Simulation summary

At the ωB97M-V//ωB97X-D3(BJ) level, the dissociative attachment process e + AlH2Br → Br⁻ + AlH2 in the gas phase (remark: not checked against measurements) shows a 0 K thermochemical limit for the reaction of 1.20 eV.